Calculated properties

| Formula | Symmetry | Functional | Calculated Eg^dir [eV] |
|---|---|---|---|
| monoclinic AsTaCl8 | #3 | r2SCAN | 2.546 |